DFT results

crystal & symmetry & case & theory & remark & result \\
\hline
β-Si₃N₄ & - & magnesium replacing silicon adjacent to titanium replacing silicon, charge -1, spin 1/2, about C1 symmetry, nucleus: N with 3 Si at 1.73 to 1.77 Å, 2.85 Å from the atom with the most spin & DD-PBE0 on HSE06 geometries & - & isotropic ¹⁴N hyperfine coupling a 5.69 MHz; axial ¹⁴N hyperfine coupling b (A∥ = a + 2b) 4.67 MHz; quadrupole coupling eQVzz/h of ¹⁴N -1.53 MHz; net spin on the atom (in its Voronoi cell) 0.080 electrons \\
sinoite (Si₂N₂O) & - & scandium replacing silicon, charge +1, spin 1, about C1 symmetry, nucleus: N with 2 Si at 1.75 to 1.76 Å and 1 Sc at 2.17 Å, with the most spin & DD-PBE0 on HSE06 geometries & - & isotropic ¹⁴N hyperfine coupling a 13.6 MHz; axial ¹⁴N hyperfine coupling b (A∥ = a + 2b) 19.1 MHz; quadrupole coupling eQVzz/h of ¹⁴N 5.14 MHz; net spin on the atom (in its Voronoi cell) 0.839 electrons \\
cubic BN & - & silicon replacing boron adjacent to silicon replacing boron, charge +1, spin 1/2, about C2v symmetry, nucleus: N with 3 B at 1.55 to 1.57 Å and 1 Si at 1.70 Å, 1.7 Å from the atom with the most spin, mean of 4 alike & DD-PBE0 on HSE06 geometries & - & isotropic ¹⁴N hyperfine coupling a 17.1 MHz; axial ¹⁴N hyperfine coupling b (A∥ = a + 2b) 1.76 MHz; quadrupole coupling eQVzz/h of ¹⁴N -0.68 MHz; net spin on the atom (in its Voronoi cell) 0.039 electrons \\
wurtzite AlN & - & yttrium replacing aluminum adjacent to a native nitrogen interstitial, charge +1, spin 1, about C1 symmetry, nucleus: N with 1 N at 1.25 Å, 2 Al at 1.88 to 1.95 Å and 1 Y at 2.39 Å, part of the defect, 1.25 Å from the atom with the most spin & DD-PBE0 on HSE06 geometries & - & isotropic ¹⁴N hyperfine coupling a 7.42 MHz; axial ¹⁴N hyperfine coupling b (A∥ = a + 2b) -9.57 MHz; quadrupole coupling eQVzz/h of ¹⁴N 1.09 MHz; net spin on the atom (in its Voronoi cell) 0.685 electrons \\
wurtzite GaN & P6₃mc, #186 & scandium replacing gallium adjacent to a native nitrogen interstitial, charge +1, spin 1, about Cs symmetry, nucleus: N with 1 N at 1.26 Å, 2 Ga at 1.98 Å and 1 Sc at 2.59 Å, part of the defect, 1.26 Å from the atom with the most spin & DD-PBE0 on HSE06 geometries & - & isotropic ¹⁴N hyperfine coupling a 9.68 MHz; axial ¹⁴N hyperfine coupling b (A∥ = a + 2b) 9.91 MHz; quadrupole coupling eQVzz/h of ¹⁴N 0.61 MHz; net spin on the atom (in its Voronoi cell) 0.720 electrons \\
theta-Al₂O₃ & - & nitrogen replacing oxygen adjacent to a missing aluminum atom, charge -3, spin 1/2, on the Al site with 4 O at a mean 1.77 Å and the O site with 3 Al at a mean 1.83 Å, about Cs symmetry, nucleus: N with 2 Al at 1.92 Å, part of the defect and with the most spin & PBEsol on HSE06 geometries & - & isotropic ¹⁴N hyperfine coupling a 28.3 MHz; axial ¹⁴N hyperfine coupling b (A∥ = a + 2b) 38.2 MHz; quadrupole coupling eQVzz/h of ¹⁴N 4.96 MHz; net spin on the atom (in its Voronoi cell) 0.861 electrons \\
diamond cubic Si & - & substitutional nitrogen adjacent to substitutional selenium, charge 0, spin 1/2, about C3v symmetry, nucleus: N with 3 Si at 1.83 Å, part of the defect, 4.56 Å from the atom with the most spin & HSE06 & the cell is far too small for this state; sensitive to the k-mesh & isotropic ¹⁴N hyperfine coupling a 23.1 MHz; axial ¹⁴N hyperfine coupling b (A∥ = a + 2b) 0.43 MHz; quadrupole coupling eQVzz/h of ¹⁴N -3.49 MHz; field-gradient asymmetry η 0.00; net spin on the atom (in its Voronoi cell) 0.016 electrons; net s spin on the atom (in its PAW sphere) 0.007 electrons \\
m-ZrO₂ & - & nitrogen replacing oxygen adjacent to yttrium replacing zirconium, charge +1, spin 1/2, on the O site with 3 Zr at a mean 2.09 Å, about C1 symmetry, nucleus: N with 1 O at 1.38 Å, 2 Zr at 2.17 to 2.28 Å and 1 Y at 3.02 Å, part of the defect and with the most spin & r2SCAN on HSE06 geometries & in a test radical the isotropic part was over 25% off the all-electron value & isotropic ¹⁴N hyperfine coupling a 56.5 MHz; axial ¹⁴N hyperfine coupling b (A∥ = a + 2b) 40.0 MHz \\
polar orthorhombic HfO₂ & Pca2₁, #29 & aluminum replacing hafnium adjacent to nitrogen replacing oxygen, charge -1, spin 1/2, on the O site with 3 Hf at a mean 2.10 Å, about C1 symmetry, nucleus: N with 1 Al at 1.97 Å and 2 Hf at 2.22 to 2.23 Å, part of the defect and with the most spin & PBEsol on HSE06 geometries & the electron may be partly the host's own & isotropic ¹⁴N hyperfine coupling a 18.4 MHz; axial ¹⁴N hyperfine coupling b (A∥ = a + 2b) 34.8 MHz; quadrupole coupling eQVzz/h of ¹⁴N 5.39 MHz; net spin on the atom (in its Voronoi cell) 0.797 electrons \\
MgO & Fm-3m & Ga on Mg's site next to N on O's site, charge -1, spin 1/2, about C4v symmetry, nucleus: N with 1 Ga at 1.90 Å and 5 Mg at 2.08 to 2.10 Å, part of the defect, 1.9 Å from the atom with the most spin & r2SCAN on HSE06 geometries & this charge is never the stable one; in a test radical the isotropic part was over 25% off the all-electron value & isotropic ¹⁴N hyperfine coupling a 27.6 MHz; axial ¹⁴N hyperfine coupling b (A∥ = a + 2b) 3.57 MHz \\
zircon (ZrSiO₄) & - & nitrogen replacing oxygen adjacent to nitrogen replacing oxygen, charge -1, spin 1/2, about C1 symmetry, nucleus: N with 1 Si at 1.66 Å and 2 Zr at 2.04 to 2.19 Å, part of the defect, 2.76 Å from the atom with the most spin & r2SCAN on HSE06 geometries & this charge is never the stable one; in a test radical the isotropic part was over 25% off the all-electron value & isotropic ¹⁴N hyperfine coupling a 14.3 MHz; axial ¹⁴N hyperfine coupling b (A∥ = a + 2b) 7.94 MHz \\
zinc blende InP & F4̄3m, #216 & nitrogen replacing phosphorus adjacent to a missing indium atom, charge -2, spin 1/2, about Cs symmetry, nucleus: N with 3 In at 2.11 to 2.12 Å, part of the defect, 4.65 Å from the atom with the most spin & r2SCAN on HSE06 geometries & in a test radical the isotropic part was over 25% off the all-electron value & isotropic ¹⁴N hyperfine coupling a 0.62 MHz; axial ¹⁴N hyperfine coupling b (A∥ = a + 2b) 0.47 MHz \\